| Compound | Space group | Functional | Remark | Result |
|---|---|---|---|---|
| hexagonal Br<sub>4</sub>ErGdH<sub>2</sub> | P-6m2, no. 187 | HSE06 | 4f levels left out | calculated lowest direct bandgap 4.58 eV |
| rhombohedral BiCuP<sub>2</sub>Se<sub>6</sub> | R-3, no. 148 | r²SCAN+rVV10 | - | electron mass m* in the basal (ab) plane 0.16 m_e; electron mass parallel to the c-axis 11 m_e |